{"compound": "HfV₈Mo₃", "space_group": "P3m1, no. 156", "system": "vanadium-site tantalum (site 4 of 4), 1 in 24", "method": "SCAN+rVV10", "remark": "doubtful: it includes the strain energy of another functional's geometry", "substitutional energy [eV]": 0.51}
{"compound": "Mg₂Pt₄AlSi₃", "space_group": "P4̄m2, no. 115", "system": "neutral aluminum-on-magnesium antisite, 40-atom cell", "method": "DFT-r2SCAN", "density of states within about 0.4 eV of the Fermi energy [states/eV per atom]": 0.378}
{"compound": "ordered Ag₂Si₀.₅Ge₀.₅S₃", "space_group": "P2₁, no. 4", "method": "ωB97X", "theoretical band gap [eV]": 7.00}
{"compound": "Ba₂Au₄AgGa₃", "space_group": "P4̄m2, no. 115", "system": "gallium-site germanium (4-fold site), 1 in 12", "method": "DFT-PBEsol", "density of states within about 0.4 eV of the Fermi energy [states/eV per atom]": 0.491}
{"compound": "ZrNb₂VN₄", "space_group": "Imm2, no. 44", "system": "(100) slab, 5.9 Å film", "method": "DFT-HSE06", "density of states within about 0.2 eV of the Fermi energy [states/eV per atom]": 0.335}
{"compound": "TiSnS₃Se", "space_group": "Imm2, no. 44", "system": "selenium-site antimony, 1 in 6", "method": "DFT-r2SCAN", "a [angstrom]": 6.914, "b lattice parameter [angstrom]": 7.745, "unit-cell parameter c [angstrom]": 10.57, "avg. dopant–NN distance (4 neighbors) [angstrom]": 2.872, "relative change in volume per atom [%]": 2.690}
{"compound": "ordered CoGe₀.₂Si₀.₈", "space_group": "P4/m, no. 83", "method": "BLYP", "theoretical band gap [eV]": 0.00}
{"compound": "NbRu₃Al₂", "space_group": "P4/mmm, no. 123", "system": "aluminum-site zinc, 1 in 8", "method": "DFT-r2SCAN", "density of states within about 0.4 eV of the Fermi energy [states/eV per atom]": 0.450}